DFT results

When the reaction Ru(PhEt)(chd)(g) + 14 HCOOH(g) → Ru(s) + 28 CO(g) + 23 H2(g) (PhEt: ethylbenzene, chd: 1,3-cyclohexadiene) is calculated with RPBE//rev-vdW-DF2 (remark: this method missed its lab check, putting depositions too far uphill), the electronic reaction energy is 29.34 eV, the reaction free energy with each gas at 1 bar (200 °C) is -0.67 eV, the reaction free energy with each gas at 1 bar (300 °C) is -5.67 eV and the reaction free energy with each gas at 1 bar (400 °C) is -10.70 eV.
When the reaction 3 Ir(acac)(CO)2(g) + 5 SiH4(g) → Ir3Si5(s) + 3 CH3C(O)CHCCH2(g) + 3/2 CO2(g) + 9/2 CO(g) + 10 H2(g) + 3/2 H2O(g) (acac: acetylacetonate) is calculated with optB88-vdW//rev-vdW-DF2 (remark: this method missed its lab check, putting depositions too far uphill), the electronic reaction energy is 2.99 eV, the reaction free energy with each gas at 1 bar (200 °C) is -5.83 eV, the reaction free energy with each gas at 1 bar (300 °C) is -7.47 eV and the reaction free energy with each gas at 1 bar (400 °C) is -9.14 eV.
We ran rev-vdW-DF2 on the reaction TaCl5(g) + 9 SiH2I2(g) → TaSi2(s) + 9/2 SiI4(g) + 5/2 SiCl2(g) + 9 H2(g) (remark: this method missed its lab check, putting depositions too far uphill) and found that its electronic reaction energy is 1.70 eV, its reaction free energy with each gas at 1 bar (200 °C) is -1.34 eV, its reaction free energy with each gas at 1 bar (300 °C) is -1.89 eV and its reaction free energy with each gas at 1 bar (400 °C) is -2.46 eV.
When the reaction Rh(EtCp)(chd)(g) + 13 O2(g) → Rh(s) + 13 CO2(g) + 17/2 H2(g) (chd: 1,3-cyclohexadiene) is calculated with optB88-vdW//rev-vdW-DF2 (remark: this method missed its lab check, putting depositions too far uphill), the electronic reaction energy is -51.39 eV, the reaction free energy with each gas at 1 bar (200 °C) is -56.64 eV, the reaction free energy with each gas at 1 bar (300 °C) is -57.49 eV and the reaction free energy with each gas at 1 bar (400 °C) is -58.37 eV.
We ran r²SCAN+rVV10//rev-vdW-DF2 on the reaction Pt(PF3)4(g) + SiH3N(CH3)2(g) → PtSi(s) + HN(CH3)2(g) + 4 PF3(g) + H2(g) (remark: this method missed its lab check, putting depositions too far uphill) and found that its electronic reaction energy is 1.22 eV, its reaction free energy with each gas at 1 bar (200 °C) is -1.80 eV, its reaction free energy with each gas at 1 bar (300 °C) is -2.38 eV and its reaction free energy with each gas at 1 bar (400 °C) is -2.95 eV.
When the reaction MoO2(acac)2(g) + 7/4 BH3(g) → Mo(s) + 7/4 BH2OC(CH3)(CHC(CH3)(O))(g) + 5/4 CO2(g) + 7/4 H2(g) (acac: acetylacetonate) is calculated with rev-vdW-DF2 (remark: this method missed its lab check, putting depositions too far uphill), the electronic reaction energy is -1.57 eV, the reaction free energy with each gas at 1 bar (200 °C) is -2.84 eV, the reaction free energy with each gas at 1 bar (300 °C) is -3.07 eV and the reaction free energy with each gas at 1 bar (400 °C) is -3.31 eV.
When the reaction Ir(MeCp)(cod)(g) + 9/2 CH3CH2OH(g) → Ir(s) + 9/2 CH3CHO(g) + 7 C2H4(g) (cod: 1,5-cyclooctadiene) is calculated with optB88-vdW//rev-vdW-DF2 (remark: this method missed its lab check, putting depositions too far uphill), the electronic reaction energy is 5.21 eV, the reaction free energy with each gas at 1 bar (200 °C) is -0.77 eV, the reaction free energy with each gas at 1 bar (300 °C) is -1.84 eV and the reaction free energy with each gas at 1 bar (400 °C) is -2.91 eV.
When the reaction Ru(C6H6)(chd)(g) + 6 AlH3(N(CH3)3)(g) → RuAl6(s) + 2 C6H6(g) + 6 N(CH3)3(g) + 10 H2(g) (chd: 1,3-cyclohexadiene) is calculated with RPBE//rev-vdW-DF2 (remark: this method missed its lab check, putting depositions too far uphill), the electronic reaction energy is -4.79 eV, the reaction free energy with each gas at 1 bar (200 °C) is -11.72 eV, the reaction free energy with each gas at 1 bar (300 °C) is -13.03 eV and the reaction free energy with each gas at 1 bar (400 °C) is -14.36 eV.
When the reaction WOCl4(g) + 4 SiH3CH3(g) → WSi2(s) + 2 SiCl2(g) + CO(g) + 15/2 H2(g) + 3 CH3(g) is calculated with rev-vdW-DF2 (remark: this method missed its lab check, putting depositions too far uphill), the electronic reaction energy is 8.73 eV, the reaction free energy with each gas at 1 bar (200 °C) is 2.65 eV, the reaction free energy with each gas at 1 bar (300 °C) is 1.58 eV and the reaction free energy with each gas at 1 bar (400 °C) is 0.50 eV.
We ran rev-vdW-DF2 on the reaction Ni(iPr-amd)2(g) + 2 SiH4(g) → NiSi2(s) + 2 CH3CH(CH3)NC(CH3)NC(CH3)CH3(g) + 5 H2(g) (iPr-amd: N,N'-diisopropylacetamidinate) (remark: this method missed its lab check, putting depositions too far uphill) and found that its electronic reaction energy is -0.64 eV, its reaction free energy with each gas at 1 bar (200 °C) is -3.70 eV, its reaction free energy with each gas at 1 bar (300 °C) is -4.25 eV and its reaction free energy with each gas at 1 bar (400 °C) is -4.80 eV.
We ran optB88-vdW//rev-vdW-DF2 on the reaction Co(acac)3(g) + 2 SiH3N(CH3)2(g) → CoSi2(s) + 2 HN(CH3)2(g) + 2 CH3CCH(g) + 3 CH2CO(g) + 3 CO(g) + 11/2 H2(g) (acac: acetylacetonate) (remark: this method missed its lab check, putting depositions too far uphill) and found that its electronic reaction energy is 12.60 eV, its reaction free energy with each gas at 1 bar (200 °C) is 2.26 eV, its reaction free energy with each gas at 1 bar (300 °C) is 0.40 eV and its reaction free energy with each gas at 1 bar (400 °C) is -1.46 eV.
We ran optB88-vdW//rev-vdW-DF2 on the reaction CH3CH2I(g) → C(s) + CH4(g) + HI(g) (remark: not checked against measurements) and found that its electronic reaction energy is -0.24 eV, its reaction free energy with each gas at 1 bar (200 °C) is -0.92 eV, its reaction free energy with each gas at 1 bar (300 °C) is -1.03 eV and its reaction free energy with each gas at 1 bar (400 °C) is -1.14 eV.